DFT (r2SCAN) predicts that NaCl-type gallium telluride has a density of states at the Fermi energy of 0.37 per eV per atom.

DFT (r2SCAN) gives tetragonal RhCo4 in No. 87 a density of states at the Fermi energy of 0.75 per eV per atom.

DFT (r2SCAN) gives orthorhombic AuPd2Mg2 in No. 36 a density of states at the Fermi energy of 0.26 per eV per atom.

DFT (r2SCAN) predicts that monoclinic Ru2AlSr6O12 in No. 12 has a density of states at the Fermi energy of 0.28 per eV per atom.

DFT (r2SCAN) predicts that hexagonal nickel germanide (NiGe) in No. 191 has a density of states at the Fermi energy of 0.59 per eV per atom.

DFT (r2SCAN) gives tetragonal Au5Y4Ca in No. 123 a density of states at the Fermi energy of 0.55 per eV per atom.

r2SCAN+rVV10 predicts that orthorhombic InSr4N in No. 63 has a density of states at the Fermi energy of 0.50 per eV per atom.

DFT (r2SCAN) gives Sr2Ag12In5 in R-3m a density of states at the Fermi energy of 0.31 per eV per atom.

DFT (r2SCAN) gives monoclinic CuPtTi2 in No. 11 a density of states at the Fermi energy of 0.54 per eV per atom.

DFT (r2SCAN) gives monoclinic Ir5La8Ba in No. 12 a density of states at the Fermi energy of 0.73 per eV per atom.

DFT (r2SCAN) predicts that full-Heusler SnMnPd2 has a density of states at the Fermi energy of 0.38 per eV per atom.

DFT (r2SCAN) gives tetragonal GaRuHfSc in No. 99 a density of states at the Fermi energy of 0.29 per eV per atom.

DFT (r2SCAN) gives rhombohedral Co2MnLa in No. 166 a density of states at the Fermi energy of 1.20 per eV per atom.

DFT (r2SCAN) gives cubic SnPtCoSc in No. 216 a density of states at the Fermi energy of 0.23 per eV per atom.

DFT (r2SCAN) predicts that monoclinic In7Mg3 in No. 12 has a density of states at the Fermi energy of 0.37 per eV per atom.

DFT (r2SCAN) gives HoIrSi in Pnma a density of states at the Fermi energy of 0.33 per eV per atom.